Computed values

formula	case	method	remark	ΔEel(TS3, Si–O formation) vs. separated reactants [kJ mol⁻¹]
oxidative attack of aqueous HO2⁻ on the Si–Sn bond of the SiF3–SnH3 cluster model of SiGeSn	3 further explicit waters, etchant at 1 mol/L, multistep oxidation	ωB97M-V/SMD//B3LYP-D4	this method missed its lab check; no saddle was found, so a constrained structure stands in for it	-103.4